First-principles data

1. La2FeTe (R-3m): DFT-PBEsol formation energy per atom -0.41 eV atom⁻¹
2. NiRu3 (Pmm2), (001) biaxial strain, ε = -0.75%: DFT-PBEsol mean atomic volume 12.6 Å³/atom
3. ordered K0.5Li0.5Sn2I5 (I422): DFT-r2SCAN (remark: doubtful) electron effective mass 0.30 m₀
4. ordered Zn0.25Mg0.75S (P-43m): WC B0 26 GPa
5. Al2LuO6Y (P-3m1): DFT-HSE06 calculated smallest direct gap 5.698 eV
6. O8P2Pb3 (C2/m): r2SCAN+rVV10 lattice parameter a 9.454 Å, b 5.453 Å, c lattice constant 7.413 Å, mass per unit volume 7.792 g/cm³, ⟨dNN⟩ 1.749 Å, lattice parameter β (conventional cell) 115.2 degrees; vs expt.: O8P2Pb3 (C2/c): density = 7.45 g/cm³
7. CsHS (P2_1/m): vdW-DF2 electron effective mass 0.38 m₀
8. F3In2P3Sc2 (C2), -3% strain applied along the [010] axis: DFT-PBEsol electron effective mass 0.20 m₀
9. ordered ReSe1.5Te0.5 (P-6m2): rev-vdW-DF2 mean atomic volume 21.7 Å³/atom
10. Sn2Zn2SeTe3 (R-3m): PET-OMAD-S (machine-learned potential) mean atomic volume 25.2 Å³/atom
11. As2Bi4Te3 (P-3m1): HISS calculated bandgap energy 0.61 eV
12. CoMoTiW (Imm2), -0.5% strain applied along the [010] axis: PET-OMat-S (machine-learned potential) energy difference ΔE with respect to the unstrained lattice 0.226 meV per atom, uniaxial tensile stress (negative in compression) -0.939 GPa